Computed values

MgTiO$_{3}$ (01$\bar{1}$2) (R$\bar{3}$) covered by ScPO$_{4}$ (110) (I4$_{1}$/amd) by r²SCAN+rVV10 -> W$_{sep}$ 0.78 J m-2, shortest interatomic distance across the interface 2.02 Å, interfacial dipole energy 1.09 eV
AlGaAs$_{2}$ (100) (P$\bar{4}$m2) [zincblende (110)] covered by Si (110) (Fd$\bar{3}$m), lattice match 2 by r²SCAN+rVV10 -> W$_{sep}$ 2.41 J m-2, shortest interatomic distance across the interface 2.40 Å, dipole at the interface 0.45 eV